Simulation summary

When a sheet of tetragonal AuI (P4_2/ncm, #138) (2 layers) is calculated with DFT-LDA, the m_e* is 0.72 m₀.
We ran PET-OMAD-S (machine-learned potential) on Al2AsSb (R3m) and found that its volume is 25.9 Å3/atom.
We ran DFT (PBEsol) on the (11-20) face of trigonal CaAlAs (P3m1, #156) (7.9 Å film) and found that its average nearest-neighbor distance is 2.626 Å, its film thickness (nucleus to nucleus) is 5.553 Å and its shortest interatomic contact is 2.479 Å.
When a (110) film of NiPt (about 12 Å thick ({100} on the underlying cubic axes), with Cu for the outermost Pt) is calculated with DFT (PBEsol), the DOS near E_F (about ±0.2 eV) is 1.517 states/eV per atom, the spin polarization near the Fermi level is -62.75 % and the largest on-site spin moment is 0.763 Bohr magnetons.
When monoclinic Hf3S5Se (Cm, #8) is calculated with SevenNet-0+D3(BJ) (machine-learned potential), the bulk modulus is 44 GPa.
When the (100) face of monoclinic Te8Se (C2, #5) (7.4 Å film) is calculated with DFT-LDA, the EA is 4.32 eV.
We ran PW91 on BaCuP (P63/mmc) and found that its DOS near E_F (about ±0.4 eV) is 0.220 states/eV per atom.
Measurements on MnS (α, Fm-3m) find an ordered moment of 5 μB (for Mn, 4.2 K). We ran DFT (PBEsol) on tetragonal MnS (I4/mmm, #139) and found that its DOS near E_F (about ±0.4 eV) is 0.627 states/eV per atom, its spin polarization near the Fermi level is -21.12 %, its largest on-site spin moment is 3.821 Bohr magnetons, its isotropically averaged Drude plasma energy is 6.345 eV, its basal-plane Drude plasma energy ħω_p is 6.356 eV and its Drude plasma energy ħω_p along the c axis is 6.323 eV.
When the (100) face of tetragonal ordered Ge0.5Si0.5O2 (P-42_1m, #113) (4.4 Å film) is calculated with DFT (PBEsol), the calculated band gap is 3.60 eV.
We ran rev-vdW-DF2 on a sheet of Ta2PdS6 (C2/m) (2 layers) and found that its cleavage energy E_cl is 0.38 J/m2.
When trigonal In3P2As (P3m1, #156) is calculated with DFT (PBEsol), the formation energy per atom is -0.19 eV atom⁻¹.
When a (001) film of ThGe2 (about 10 Å thick, with Hf for the outermost Th) is calculated with HSEsol, the calculated band gap is 0.00 eV.
We ran DFT (PBEsol) on In_Ge in Ge-I (1 in 32) and found that its unit-cell edge length a is 5.711 Å, its ⟨d_NN⟩ (dopant site, 4-fold coordination) is 2.570 Å and its relative change in volume per atom is 1.248 %.
When Sb substituting for S (next to 3 W) in WTaS4 (P-6m2) (1 in 16) is calculated with PBE+D3(BJ), the substitutional energy is 2.57 eV.
We ran r2SCAN meta-GGA on neutral Li_i in face-centered cubic Li (36-atom cell) and found that its DOS near E_F (about ±0.4 eV) is 0.437 states/eV per atom.
We ran r2SCAN meta-GGA on cubic AuIn2 (Fm-3m, #225) and found that its DOS near E_F (about ±0.4 eV) is 0.307 states/eV per atom.
We ran HSE06 hybrid DFT on a neutral Te vacancy (next to 3 Ga) in InGa3Te2Se2 (P3m1) (32-atom cell) and found that its calculated widest DOS gap near the Fermi level E_F is 0.347 eV and its calculated E_LUMO − E_HOMO is 0.347 eV.
We ran DFT (PBEsol) on ZrNbC2 (R-3m) and found that its unit-cell edge length a is 3.213 Å and its lattice parameter c is 15.81 Å.
When the (100) surface of WMo3N2 (Imm2) (6.3 Å film) is calculated with RPBE (remark: doubtful: it includes the strain energy of another functional's geometry), the surface energy σ is 1.83 J/m2.
When a sheet of rhombohedral PtTe (R-3m, #166) (4 layers) is calculated with r2SCAN meta-GGA, the workfunction is 4.69 eV.
We ran DFT (PBEsol) on the (110) surface of rock-salt LaTe (Fm-3m) (9.0 Å film) (remark: doubtful) and found that its DOS near E_F (about ±0.2 eV) is 0.793 states/eV per atom.
We ran MACE-MPA-0 (machine-learned potential) on Sn_In (site 2 of 2) in monoclinic InAl2P3 (Cm, #8) (1 in 6) and found that its substitutional energy is 0.51 eV.
When Sn_P in tetragonal ordered Ga0.25Al0.75P0.5Sb0.5 (P-4m2, #115) (1 in 8) is calculated with DFT (PBE), the substitutional energy is 2.02 eV.
We ran r2SCAN+rVV10 on the (100) face of monoclinic Hf3C2N (C2/m, #12) (20.5 Å film) and found that its workfunction is 2.97 eV.